Calculated properties

Be2Hg5Te7 in Cm, neutral missing Hg atom (site 4 of 5), 42-atom cell by WC (remark: doubtful: the moment doesn't fit the electron count, so bands are partly filled on this k-mesh) -> total spin magnetic moment of the cell 0.665 μB, maximum site-projected spin moment 0.043 μB